We ran HSEsol on Ga3AlSb4 (Amm2) (-1.2% uniaxial strain along [001]) and found that its computed smallest direct gap is 0.971 eV, its energy relative to the unstrained cell is 0.838 meV/atom and its uniaxial stress, positive in tension is -0.781 GPa.
We ran HSE on In₄GaP₄Sb (Imm2) (external pressure of 4.5 GPa) and found that its computed smallest direct gap is 1.093 eV.
When NaCl-type RaSe is calculated with SCAN+rVV10, the computed smallest direct gap is 2.589 eV.
When MgPb₃S₃Se (R3m) is calculated with sX-LDA, the computed smallest direct gap is 0.812 eV.
We ran HSE on Ba₂SrB₂O₆ (R-3m) and found that its computed smallest direct gap is 5.224 eV.
We ran HSE on Rb2KTcO4 (I-4) and found that its computed smallest direct gap is 2.545 eV.
When Pb₂Be₂SSe₃ (P3m1) is calculated with HSE, the computed smallest direct gap is 1.323 eV.
When Ca₃NBi (P6₃/mmc) (in the Ca₃NSb lattice) is calculated with HSE, the computed smallest direct gap is 0.990 eV.
We ran GLLB-SC on CaBiAsO₆ (P312) (+0.5% (11-20) biaxial strain) and found that its computed smallest direct gap is 3.800 eV.
When ScHfSbO₆ (P312) is calculated with TASK, the computed smallest direct gap is 4.520 eV.
When NaBeSb (P6₃/mmc) is calculated with HSE, the computed smallest direct gap is 2.118 eV.
We ran HSE on HgZnSeTe (I212121) (at 8 GPa) and found that its computed smallest direct gap is 1.160 eV.